Simulation summary

free-standing (001) slab of polar orthorhombic (Pca21) ZrO$_2$ with 6 cation layers, P$_s$ along c, 1 × (F⁻ on the + face, H⁺ on the − face) adsorbed per cell of area 27 Å²
functional: r2SCAN+rVV10
remark: not checked against measurements
surface energy (mean of both faces, relative to the crystal and free HF at 0 K): 1.3 J/m2
energy relative to the bulk monoclinic (P21/c) phase and free HF at 0 K: 401.5 meV per cation
energy of the crystal that it was cut from relative to the bulk monoclinic (P21/c) phase: 34.8 meV per cation

freestanding nanosheet of polar Pmn2_1-phase HfO$_2$ with (110) faces and 5 cation layers, hkl in the 3.4 × 5.1 × 3.8 Å cell setting, 1 HF/47 Å² adsorbed on each face
functional: PBEsol on r2SCAN+rVV10 geometries
remark: not checked against measurements
surface energy (mean of both faces, relative to the crystal and free HF at 0 K): 0.6 J/m2
energy relative to the bulk monoclinic (P21/c) phase and free HF at 0 K: 293.1 meV per cation
energy of the crystal that it was cut from relative to the bulk monoclinic (P21/c) phase: 115.1 meV per cation
energy change from the bare film (per HF taken up, negative if favorable): -2.112 eV

free-standing (100) slab of polar orthorhombic (Pca21) Hf$_{0.5}$Zr$_{0.5}$O$_2$ with 6 cation layers, polar axis c, Hf and Zr in alternate planes, with 1 × (3 O replaced by 2 N) on each face per 26 Å² cell
functional: r2SCAN+rVV10
remark: not checked against measurements
surface energy (mean of both faces, relative to the crystal and free NH3 and H2O at 0 K): 5.5 J/m2
energy relative to the bulk monoclinic (P21/c) phase and free NH3 and H2O at 0 K: 1504.0 meV per cation
energy of the crystal that it was cut from relative to the bulk monoclinic (P21/c) phase: 38.7 meV per cation
energy change from the bare film (per 3 O replaced by 2 N, taking up NH3 and giving off H2O, negative if favorable): 5.809 eV
vacuum level at the polarization's positive face minus that at its negative face: -0.26 eV
change in ionisation energy from the bare film (from the bulk band edge, mean of both faces): 0.16 eV